Computed values

Formula  Symmetry  Case  Theory  Remark  Result
germanium (Ge)  Fd-3m, #227  ordered alloy with Si substituting for 1 of 8 Ge atoms, Ge₇Si (P-43m), uncharged cell, stretched in the [111] direction with all other strains free to relax  RPBE  -  tensile stress (true) at 15% extension 11.5 GPa; tensile stress (true) at 17.5% extension 11.7 GPa; tensile stress (true) at 18.8% extension 11.6 GPa; tensile stress (true) at 20% extension 11.1 GPa
alpha-NbPd₃  -  relaxed using the r2SCAN functional  PBEsol + Boltzmann transport with a constant mean free path  the same calculation in r2SCAN missed its lab check  weak-field ordinary Hall coefficient at 295 K with the magnetic field along the a axis 0.492 ×10⁻¹⁰ m³/C; ordinary Hall coefficient R0 in the low-field limit (T = 295 K, H ∥ c, negative for electrons) -0.082 ×10⁻¹⁰ m³/C; ordinary Hall coefficient R0 in the weak-field limit at 295 K, averaged over directions (negative for electron-like carriers) 0.300 ×10⁻¹⁰ m³/C